At the ωB97M-V//r²SCAN+rVV10 level, a neutral Sc atom on Al's site in clean AlN(0001)-(2×2) surface with Al adatoms (slab model with a 1.00 nm² lateral cell) (remark: r2SCAN+rVV10 missed its lab check) shows a segregation energy from the fifth atomic plane to a 3-fold site in the topmost plane (negative means favourable) of -1.72 eV and a segregation energy E_seg in the third atomic layer relative to the fifth (negative if favourable) of 0.01 eV.